rev-vdW-DF2 predicts that the reaction Ru(acac)3* → Ru(acac)2* + acac* on Ru(0001) precovered with 3.8 NH per nm² (1.59 nm² cell, acac: acetylacetonate) (remark: this method missed its lab check on clean surfaces' barriers; the barrier may be too high, as the path starts above the reactants' lowest state; any barrier to entering the layer is left out; DFT didn't follow the whole path) has a saddle-point energy with respect to the gaseous reactant of -1.70 eV.